| Compound | Space group | Case | Theory | Vacuum work function [eV] |
|---|---|---|---|---|
| Ta9C2N7 | R-3m | (10-14) surface | r2SCAN | 4.05 |